We ran r2SCAN+rVV10 on bis(N,N'-diisopropylacetamidinato)cobalt adsorbed on clean (0001) surface of ruthenium (slab cell with a surface area of 1.57 nm²) (remark: the adsorbed molecule has a nearly broken bond) and found that its closest approach of the molecule's Co to any surface Ru atom is 2.50 Å, its closest approach of the molecule's N to any surface Ru atom is 2.10 Å, its closest approach of the molecule's C to any surface Ru atom is 2.16 Å, its largest relative Co–N bond length change (elongation) in the adsorbed molecule is 66 % and its net Bader charge on the adsorbed molecule is -0.77 e. When the reaction MoO2Cl2 → MoO2Cl* + Cl* on bare β-Mo2N(001) (slab cell with a surface area of 1.44 nm²) is calculated with optB88-vdW//r2SCAN+rVV10 (remark: not checked against measurements; its electronic state is in doubt; r2SCAN+rVV10's magnetism here may be an artefact; the slab has a lower form), the E(adsorbed products) − E(separated reactants) is -4.82 eV. When the reaction Ru(tmm)(CO)3 → RuC7H6O3* (in which its C bonds to the surface's O; Ru(tmm)(CO)3 = tricarbonyl(trimethylenemethane)ruthenium) on bare a-HfO2 (slab cell with a surface area of 1.19 nm²) is calculated with r2SCAN+rVV10 (remark: one patch of a glass that a learned potential made), the dTS(C–O) of the bond formed in the reaction is 2.01 Å, the minimum possible magnitude of the transition state's imaginary frequency is 181 cm-1 and the ZPE correction to ETS (reference: separated reactants) is 0.01 eV. When the reaction O-H* + MoO2Cl2 → O-MoO2Cl* + HCl at a full inhibitor layer of (dimethylamino)dimethyl(octyl)silane (bound by SiMe2(nOct)(NMe2) + H* → SiC10H23* + C2H7N; 2.8 per nm²), less one molecule per cell, on a-SiO2 (4.1 OH/nm²) (slab cell with a surface area of 1.45 nm²) is calculated with rev-vdW-DF2//r2SCAN+rVV10 (remark: not checked against measurements; one patch of a glass that a learned potential made; the reference layer relaxed to a lower form; the slab has a lower form), the ΔE‡ relative to the separated reactants is 0.42 eV, the surface reaction barrier starting from the adsorbed state is 0.91 eV, the E(adsorbed products) − E(separated reactants) is 0.34 eV and the ΔE_rxn (separated reactants → separated products) is 0.28 eV. When tetrakis(dimethylamido)hafnium adsorbed on a full inhibitor layer of acetone (bound by acetone → C3H5O* + ½ H2; 4.7 per nm²), less one molecule per cell, on clean (110) surface of tungsten (lateral cell area 1.48 nm², under 10 Pa of gas) is calculated with transition-state theory on optB88-vdW//r2SCAN+rVV10 (remark: not checked against measurements; with estimated vibrations), the log10 θeq of the intact molecule at 250 °C, neglecting reactions is -5.5. When the reaction MoF6 → MoF5* + F* on hydroxylated wurtzite ZnO(0001), with 5.6 bridging OH per nm² (1.08 nm² cell, gas at 10 Pa) is calculated with transition-state theory on r2SCAN+rVV10 (remark: this method missed its lab check on sticking probabilities; includes a rearrangement of the surface; other bonds change too; the polar slab has an unscreened field), the Arrhenius activation energy of the surface reaction starting from the adsorbed state at 250 °C is 0.22 eV, the log10 of the frequency factor for reaction of the adsorbed molecule in s⁻¹ at 250 °C is 13.1, the log10 of the rate constant from the adsorbed state in s⁻¹ at 250 °C is 11.0 and the log10 of the forward turnover frequency in s⁻¹ at 250 °C, neglecting the reverse reaction is 4.2. We ran rev-vdW-DF2//r2SCAN+rVV10 on the reaction O-H* + Hf(NMe2)4 → O-Hf(NMe2)3* + HNMe2 (Hf(NMe2)4 = tetrakis(dimethylamido)hafnium) at a full inhibitor layer of bis(dimethylamino)dimethylsilane (bound by SiMe2(NMe2)2 + H* → SiC4H12N* + C2H7N; 2.0 per nm²), less one molecule per cell, on amorphous MoO3 with 4.1 OH/nm² (model of the native oxide on Mo) (slab cell with a surface area of 1.46 nm²) (remark: not checked against measurements; from a constrained structure, not a true saddle; its electronic state is in doubt; one patch of a glass that a learned potential made) and found that its ΔE‡ relative to the separated reactants is -1.32 eV and its surface reaction barrier starting from the adsorbed state is 0.28 eV. When the reaction MoO2(acac)* + H2 → MoHO2* + Hacac on hydroxylated monoclinic ZrO2(-111), with 4.5 bridging OH per nm², carrying the product of O-H* + MoO2(acac)2 → O-MoO2(acac)* + Hacac (slab cell with a surface area of 1.33 nm²) is calculated with r2SCAN+rVV10, the final-state (FS) bond length of the new Mo–H bond is 1.73 Å. We ran transition-state theory on optB88-vdW//r2SCAN+rVV10 on the reaction HfCp(OMe)3 → Hf(OMe)3* + C5H5* (HfCp(OMe)3 = (cyclopentadienyl)trimethoxohafnium) on bare TiSi2 (C54) (001) (lateral cell area 1.57 nm², under 10 Pa of gas) (remark: r2SCAN+rVV10 missed its lab check on sticking probabilities; a higher saddle may lie on the way; other bonds change too; the product can fall back, so it assumes a further step that takes 1 s; the saddle may be that of another motion; the slab has a lower form; with estimated vibrations) and found that its lg(r_net / s⁻¹) per site, competing pathways excluded, T = 150 °C is -1.9, its lg(r_net / s⁻¹) per site, competing pathways excluded, T = 250 °C is -1.4, its lg(r_net / s⁻¹) per site, competing pathways excluded, T = 350 °C is -1.0 and its lg(r_net / s⁻¹) per site, competing pathways excluded, T = 450 °C is -0.8. We ran optB88-vdW//r2SCAN+rVV10 on tetrakis(dimethylamido)hafnium adsorbed on a full inhibitor layer of butylphosphonic acid (bound by BuPO3H2 → PC4H10O3* + ½ H2; 5.4 per nm²), less one molecule per cell, on clean (0001) surface of cobalt (slab cell with a surface area of 1.47 nm²) (remark: not checked against measurements) and found that its non-dissociative adsorption energy (negative if bound) is -0.96 eV. We ran transition-state theory on optB88-vdW//r2SCAN+rVV10 on the reaction Si-H* + HfCl4 → Si-HfCl3* + HCl on Si(100)-(2×1), with one NH2 and one H on each dimer, and every NH2 on the same side of the row (1.18 nm² cell, gas at 10 Pa) (remark: r2SCAN+rVV10 missed its lab check on sticking probabilities; with estimated vibrations) and found that its lg(r_net / s⁻¹) per site, competing pathways excluded, T = 150 °C is -11.6, its lg(r_net / s⁻¹) per site, competing pathways excluded, T = 250 °C is -6.3, its lg(r_net / s⁻¹) per site, competing pathways excluded, T = 350 °C is -4.0 and its lg(r_net / s⁻¹) per site, competing pathways excluded, T = 450 °C is -3.3. When HfCl4 adsorbed on a full inhibitor layer of p-toluidine (bound by toluidine → C7H8N* + ½ H2; 4.0 per nm²) on clean (111) surface of copper (slab cell with a surface area of 1.48 nm²) is calculated with transition-state theory on optB88-vdW//r2SCAN+rVV10 (remark: not checked against measurements; with estimated vibrations), the base-10 logarithm of the rate constant for desorption of the intact molecule in s⁻¹ at 150 °C is 12.2.